First-principles data

[DD-RSH-CAM] Ta3NbO10 [P1], +3% uniaxial strain along [100]: theoretical band gap = 5.22 eV
[MS-PBEl] Hf₄AlC₃ [P6₃/mmc], -1% (11-20) biaxial strain: theoretical band gap = 0.00 eV